DFT results

When La₂W₄PbSiGe₂C₂ in I4mm is calculated with LDA, the N(E) within ~0.4 eV of EF is 0.513 states/eV per atom.

When TaN in Cmcm is calculated with PBEsol, the N(E) within ~0.4 eV of EF is 0.254 states/eV per atom.

When IrRh₂Si₂ in C2/m is calculated with vdW-DF3-opt2, the N(E) within ~0.4 eV of EF is 0.252 states/eV per atom.

We ran TM on Ti₃Ta₃Al₂C₄ in P-3m1 and found that its N(E) within ~0.4 eV of EF is 0.304 states/eV per atom.

When CoPt₂Pd in P-1 is calculated with PBEsol, the N(E) within ~0.4 eV of EF is 1.287 states/eV per atom, the spin polarization P close to the Fermi level is -49.35 %, the max. Γ phonon freq. (computed cell) is 244.6 cm-1 and the maximum local spin moment is 2.036 μ_B.

When Ti6NbAlC4 in P-6m2 is calculated with HSE06, the N(E) within ~0.4 eV of EF is 0.349 states/eV per atom.

When Ta5W3N8 in C2/m is calculated with r2SCAN, the N(E) within ~0.4 eV of EF is 0.352 states/eV per atom, the max. Γ phonon freq. (computed cell) is 617.6 cm-1 and the mixing energy relative to WN and TaN in the P63mc structure is -13.95 meV/atom.

We ran vdW-DF2 on TaNb₂Si₃C₆ in P3m1 and found that its N(E) within ~0.4 eV of EF is 0.330 states/eV per atom.

When FeSnSi in I4/mmm is calculated with GAM, the N(E) within ~0.4 eV of EF is 0.613 states/eV per atom, the spin polarization P close to the Fermi level is -37.03 %, the max. Γ phonon freq. (computed cell) is 416.9 cm-1 and the maximum local spin moment is 1.344 μ_B.

We ran TM on La₃Y₃Zn₃Al₂Ga in Imm2 and found that its N(E) within ~0.4 eV of EF is 0.746 states/eV per atom.

We ran LDA on Ti₃Sn₂S₅Se₅ in P3m1 (at a pressure of 4 GPa) and found that its N(E) within ~0.4 eV of EF is 0.290 states/eV per atom.

When PtRhCu₁₀ in C2/m is calculated with r2SCAN, the N(E) within ~0.4 eV of EF is 0.406 states/eV per atom, the max. Γ phonon freq. (computed cell) is 260.3 cm-1 and the mixing energy relative to RhCu₅ and PtCu₅ in the Cmmm structure is 1.836 meV/atom.

We ran r2SCAN+rVV10 on In₂BiO₂ in Fmmm and found that its N(E) within ~0.4 eV of EF is 0.276 states/eV per atom.

When Ta₂NiIrPt₂Zn₂ in C222 is calculated with r2SCAN-L, the N(E) within ~0.4 eV of EF is 0.524 states/eV per atom.

When Ca₃MgCdAl in I4/mmm is calculated with LDA, the N(E) within ~0.4 eV of EF is 0.633 states/eV per atom and the mixing energy relative to Ca₃Mg₂Al and Ca₃Cd₂Al in the P4/mmm structure is 1.646 meV/atom.

When PdAg in Fddd is calculated with LDA, the N(E) within ~0.4 eV of EF is 0.631 states/eV per atom.

When Mg₄P₆Sb₁₂S in I-43m is calculated with LDA, the N(E) within ~0.4 eV of EF is 0.419 states/eV per atom.

When Ir₃NiSi₂ in P-4m2 is calculated with HSE06, the N(E) within ~0.4 eV of EF is 0.392 states/eV per atom.

We ran rVV10 on ZnHg₂Te₃ in I2₁2₁2₁ and found that its N(E) within ~0.4 eV of EF is 0.083 states/eV per atom.

We ran HSE12 on ZrTi₄MoN₆ in P3m1 and found that its N(E) within ~0.4 eV of EF is 0.332 states/eV per atom.

When AlCd in P-6m2 (3 + 3 superlattice) is calculated with r2SCAN, the N(E) within ~0.4 eV of EF is 0.347 states/eV per atom.

We ran PBEsol on LaLuAg₂Cu₂Zn₆ in Imm2 ((010) biaxial strain, ε = +0.8%) and found that its N(E) within ~0.4 eV of EF is 0.473 states/eV per atom, its strain energy is 1.114 meV/atom and its half-trace of the in-plane stress tensor (compression negative) is 1.248 GPa.

When Y₅Ge₂O₁₂ in C2/m is calculated with HSE06, the N(E) within ~0.4 eV of EF is 0.473 states/eV per atom.

When Ta₂NbCN₂ in Pm is calculated with HSE06, the N(E) within ~0.4 eV of EF is 0.178 states/eV per atom.

When Ca₆AgAuSn₄ in I4/mmm is calculated with PBEsol, the N(E) within ~0.4 eV of EF is 0.457 states/eV per atom.

We ran HISS on Ni9GaGe2 in P-3m1 and found that its N(E) within ~0.4 eV of EF is 0.144 states/eV per atom, its spin polarization P close to the Fermi level is 80.93 % and its maximum local spin moment is 0.665 μ_B.

When TaNbPt₂S₆Se₂ in Cm is calculated with rev-vdW-DF2, the N(E) within ~0.4 eV of EF is 0.426 states/eV per atom.

When VPd₃ in R-3m is calculated with HSE06, the N(E) within ~0.4 eV of EF is 0.479 states/eV per atom, the spin polarization P close to the Fermi level is 10.40 % and the maximum local spin moment is 1.908 μ_B.

We ran LDA on CsCl-type PdAl and found that its N(E) within ~0.4 eV of EF is 0.316 states/eV per atom.

We ran mTASK on Co4Ni3Pt3Cu2 in I4/mmm and found that its N(E) within ~0.4 eV of EF is 0.714 states/eV per atom, its spin polarization P close to the Fermi level is -66.19 % and its maximum local spin moment is 2.231 μ_B.

We ran r2SCAN+D3(BJ) on HfTaPt₁₀ in C2/m ((001) biaxial strain, ε = -3%) and found that its N(E) within ~0.4 eV of EF is 0.677 states/eV per atom.

When NbCo₅ in Cmmm is calculated with HSE06 (remark: doubtful: the cell isn't fully relaxed), the N(E) within ~0.4 eV of EF is 0.406 states/eV per atom, the spin polarization P close to the Fermi level is 3.02 % and the maximum local spin moment is 2.048 μ_B.